{"formula": "AgNiPt2", "case": "thin (11-20)-oriented layer, ca. 8 Å thick, outermost silver exchanged for gold", "xc": "r²SCAN", "work function [eV]": 4.87}
{"formula": "TlCsTeSe2", "sg": "C2/m, #12", "case": "(001) surface, 9.0 Å thin film", "xc": "r²SCAN", "remark": "doubtful", "work function [eV]": 3.51}
{"formula": "Ga2Zn2Au7", "sg": "Imm2, #44", "case": "(010) surface, 12.4 Å thin film", "xc": "r²SCAN", "work function [eV]": 4.77}
{"formula": "CuMoTi2", "sg": "Fm-3m, #225", "case": "(110) surface, 8.7 Å thin film", "xc": "LDA", "work function [eV]": 4.60}
{"formula": "CoAg2Ba2O2Se2", "sg": "I4/mmm, #139", "case": "(100) surface, 4.0 Å thin film", "xc": "LDA", "work function [eV]": 2.71}
{"formula": "FeHf4", "sg": "I4/m, #87", "case": "(100) surface, 7.7 Å thin film", "xc": "MGGAC", "work function [eV]": 3.60}
{"formula": "MoInO4", "sg": "Cmmm", "case": "(010) surface, 13.6 Å film", "xc": "r2SCAN+rVV10", "work function [eV]": 4.94}
{"formula": "AlZn2Ba2", "sg": "C2/m, #12", "case": "(010) surface, 7.4 Å thin film", "xc": "r²SCAN", "work function [eV]": 1.85}
{"formula": "AlScYMg", "sg": "F-43m, #216", "case": "(110) surface, 7.5 Å thin film", "xc": "vdW-DF3-opt2", "work function [eV]": 4.02}
{"formula": "Fe4RuZr5", "sg": "P4/mmm, #123", "case": "(110) surface, 8.9 Å thin film", "xc": "GGA-PBEsol", "work function [eV]": 4.20}
{"formula": "ZnTa8", "sg": "I4/mmm, #139", "case": "(100) surface, 9.6 Å thin film", "xc": "HSE", "work function [eV]": 3.80}
{"formula": "Co2YGe2", "sg": "I4/mmm, #139", "case": "(100) surface, 5.8 Å thin film", "xc": "HSE", "work function [eV]": 4.02}
{"formula": "RuIr", "sg": "Pmma", "case": "(001) surface, 18.8 Å film", "xc": "LDA", "work function [eV]": 5.66}
{"formula": "Ni4Pd", "case": "thin (110)-oriented layer, parent-cubic {210} orientation, thickness of about 8 Å, with replacement of the outermost nickel by iron", "xc": "LDA", "work function [eV]": 3.87}
{"formula": "double perovskite PtNiLa2O6", "case": "(010) surface, 5.7 Å thin film", "xc": "GGA-PBEsol", "work function [eV]": 5.26}
{"formula": "Bi3PS3", "sg": "P2_1/m, #11", "case": "(010) surface, 6.1 Å thin film", "xc": "r²SCAN", "work function [eV]": 4.71}
{"formula": "Sn2AuCo3", "sg": "P-3m1, #164", "case": "(10-10) surface, 7.5 Å thin film", "xc": "PBEsol+SOC", "work function [eV]": 4.55}
{"formula": "Ti2TaNbO8", "sg": "Immm", "case": "(010) surface, 9.9 Å film", "xc": "r²SCAN", "work function [eV]": 4.47}
{"formula": "ZnNi3Ta2", "sg": "P6_3/mmc, #194", "case": "(10-10) surface, 8.4 Å thin film", "xc": "r²SCAN", "work function [eV]": 4.39}
{"formula": "CoTa8", "sg": "I4/mmm, #139", "case": "(110) surface, 13.5 Å thin film", "xc": "r2SCAN+rVV10", "work function [eV]": 4.95}
{"formula": "IrRhZnSn", "sg": "F-43m", "case": "(110) surface, 4.4 Å film", "xc": "LDA", "work function [eV]": 5.07}
{"formula": "IrRhPd", "sg": "P-3m1", "case": "(10-10) surface, 7.0 Å film", "xc": "r²SCAN", "work function [eV]": 5.07}
{"formula": "RuTa2N3", "sg": "P-62m, #189", "case": "(10-10) surface, 17.7 Å thin film", "xc": "WC", "work function [eV]": 4.55}
{"formula": "GaZr2Y", "sg": "Cmcm, #63", "case": "(110) surface, 4.2 Å thin film", "xc": "GGA-PBEsol", "work function [eV]": 3.18}